According to r2SCAN with semicore states, an O atom (bonded to 2 Ga and 1 Zn at 1.81 to 1.88 Å) in underdense amorphous InGaZnO4 of density 4.75 g/cm³ (defect-free, quenched sample 2) (remark: such values missed their lab check; a learned potential made the glass) has a ¹⁷O NMR quadrupolar coupling parameter C_Q of 6.26 MHz.